formula & symmetry & system & functional & remark & result & experiment \\
\hline
AlN & P42/mnm & at 3 GPa & hybrid DFT (HSE06) & - & calculated energy band gap 5.31 eV & AlN (P63mc) at ambient pressure: band gap = 6.1 eV (direct) \\
La$_3$RuSb & Pm$\bar{3}$m, #221 & - & optB88-vdW & - & frequency of the lowest Γ-point optical mode (negative values denote imaginary frequencies) 24.33 cm^-1 & - \\
AgI$_3$ & R$\bar{3}$m, #166 & - & hybrid DFT (HSE06) & - & average volume per atom 40.8 A^3/atom & - \\
GaAl$_6$N$_3$As$_4$ & R3m, #160 & on the lattice of GaAl6N3P4 & DFT-PBEsol & - & electronic DOS in a window of about ±0.4 eV centered on the Fermi energy 0.119 states/eV per atom & - \\
Co4Al3GaGe4 & I4mm & - & AM05 & - & total magnetic moment per atom 0.11 Bohr magnetons per atom & - \\
TaVWRu & P4mm, #99 & -4.5% uniaxial strain along [110], other dimensions held & PET-MAD-S 1.6 (machine-learned potential) & - & ΔE vs. the undeformed cell 35.02 meV atom⁻¹; σ (uniaxial, tension positive) -17.02 GPa & - \\
Li$_2$ZrP$_2$ & P$\bar{3}$m1, #164 & - & WC & without LO-TO splitting & highest optical phonon frequency at Γ 442 cm^-1 & - \\
Cs$_4$AuCuAs$_2$ & C2/m, #12 & at 8 GPa & DFT-PBEsol & - & calculated energy band gap 0.32 eV & - \\
Sn2BiSbS5 & R3m & - & r2SCAN+rVV10 & - & density ρ 5.215 g/cm3; average distance from each atom to its closest neighbor 2.702 Å; a 3.944 Å; c-axis length 51.65 Å; mean radius of the first coordination shell around the sulfur site 2.848 Å & - \\
MgCdO2 & R-3m & +2% biaxial strain in the (0001) plane & MS2 & - & ΔE vs. the undeformed cell 7.095 meV atom⁻¹; mean biaxial stress (tension positive) 5.132 GPa & - \\
CeCuGe & P6$_3$/mmc, #194 & +1.6% biaxial strain in the (0001) plane, other dimensions held & DFT-PBEsol & - & calculated energy band gap 0.00 eV & - \\
RhPt$_3$Zn$_4$ & P4/mmm, #123 & +1.5% shear strain between [100] and [001] & DFT (r2SCAN) & without LO-TO splitting & highest optical phonon frequency at Γ 233 cm^-1 & - \\
Hf2Sn & Cmmm & - & AM05 & doubtful: it includes the strain energy of another functional's geometry & formation energy from the elements -0.37 eV/atom & - \\
FeCo$_2$AlC & P4/mmm, #123 & +2% biaxial strain in the (100) plane & hybrid DFT (HSE06) & doubtful: the reference from which the result counts may be unsound & ΔE vs. the undeformed cell -24.31 meV atom⁻¹; mean biaxial stress (tension positive) 5.047 GPa & - \\
V$_3$Re$_2$WP$_6$ & P$\bar{3}$1m, #162 & - & DFT-PBEsol & - & formation energy from the elements -0.66 eV/atom & - \\
Na$_3$Sr$_3$AsSb$_2$ & P$\bar{6}$2m, #189 & at 6 GPa & vdW-DF2 & - & average volume per atom 27.7 A^3/atom & - \\